Computed values

- orthorhombic BClS (space group Amm2): HSE06 calculated least direct gap 3.32 eV
- orthorhombic Ag₂Se₄SnSr (space group I222): HSE06 calculated least direct gap 1.26 eV, density 5.56 g/cm³, energy above competing phases 10 meV/atom
- tetragonal BaO₈ThV₂ (space group I-4m2): r2SCAN calculated least direct gap 3.41 eV
- tetragonal CaMgP₄Sn₂ (space group I-4): r²SCANh calculated least direct gap 2.10 eV, density 3.30 g/cm³, energy above competing phases 104 meV/atom
- NaLu2TaO4F4 (space group I-4): HSE06 calculated least direct gap 7.11 eV
- Ruddlesden-Popper Hf₂O₇Sr₃ (space group Cmc2₁): HSE06 calculated least direct gap 5.86 eV, calculated band gap with spin-orbit coupling 5.78 eV, density 6.95 g/cm³, energy above competing phases 4 meV/atom
- triclinic F₄MnO₂Ta (space group P1): r²SCAN+U calculated least direct gap 2.32 eV
- orthorhombic Cu₃Se₂TaTe₂ (space group Cmm2): HSE06 calculated least direct gap 2.38 eV
- rhombohedral As₂HgK₄ (space group R-3m): HSE06 calculated least direct gap 1.39 eV, density 3.10 g/cm³, energy above competing phases -104 meV/atom
- hexagonal KMgP (space group P6₃/mmc): LAK calculated least direct gap 1.94 eV
- PbBrF (space group P4/nmm): HSE06 calculated least direct gap 3.59 eV, density 7.32 g/cm³, energy above competing phases -18 meV/atom
- KTl5S3 (space group Cm): r²SCAN+rVV10 calculated least direct gap 1.50 eV
- orthorhombic CuLi₂N (space group Pnma): HSE06 calculated least direct gap 0.74 eV
- monoclinic Lu₂O₆ZnZr (space group P2₁/c): HSE06 calculated least direct gap 6.00 eV, density 8.19 g/cm³, energy above competing phases 92 meV/atom
- triclinic BrCl₈Cu (space group P-1): PBE calculated least direct gap 0.32 eV
- hexagonal CsF₃V (space group P6₃/mmc): r²SCAN+U calculated least direct gap 3.56 eV
- tetragonal BGeLiO₄ (space group I-4): HSE06 calculated least direct gap 7.11 eV, density 3.66 g/cm³, energy above competing phases -26 meV/atom
- tetragonal GeMgRaTe₄ (space group I-4): HSE06+D3 calculated least direct gap 0.86 eV, density 5.58 g/cm³, energy above competing phases 57 meV/atom
- NaCrIBr2 (space group Pnma): r²SCAN+rVV10 calculated least direct gap 0.33 eV
- monoclinic Ag₂Mg₂O₆Te (space group C2/m): HSE06 calculated least direct gap 2.83 eV
- tetragonal AgBa₂FeO₄ (space group P4/mmm): r2SCAN calculated least direct gap 1.28 eV
- Se4IBr (space group P1): HSE06 calculated least direct gap 1.52 eV
- tetragonal Cd₃Mg₃S₄Se₂ (space group P-4m2): HSE06 calculated least direct gap 2.35 eV
- K2AuAs (space group P-3m1): HSE06 calculated least direct gap 0.84 eV
- Ba3TaVO8 (space group R3m): HSE06 calculated least direct gap 5.63 eV
- trigonal Ba₂Sb₂Sr (space group P3m1): r2SCAN calculated least direct gap 1.15 eV
- CrVO4-type AlO₄P: HSE06 calculated least direct gap 7.42 eV
- MoClF2 (space group I41/amd): r²SCAN+U calculated least direct gap 3.58 eV
- trigonal Cs₂O₇Pb₂Si₂ (space group P-3m1): HSE06 calculated least direct gap 4.50 eV
- orthorhombic B₂CsNbO₆ (space group Pmn2₁): PBE calculated least direct gap 3.65 eV
- orthorhombic Cl₆Co₂Fe (space group Pnnm): r²SCAN+U+rVV10 calculated least direct gap 2.58 eV
- orthorhombic F₅RbXe (space group Cmc2₁): HSE06 calculated least direct gap 5.32 eV